First-principles data

gaseous SiCpCl3⁺, doublet, cation of: trichloro(cyclopentadienyl)silane / ωB97X-D3(BJ) / Cl-Si-Cp angle (max.) 117 °